Crystal, Space group, Method, Remark, Highest Γ-point phonon frequency [cm-1]
Cd2Mg2S3Te, R3m, PET-OMAD-S+D3(BJ) (machine-learned potential), without LO-TO splitting, 364
InPbI2Br, Cm, GGA-PBEsol, without LO-TO splitting, 130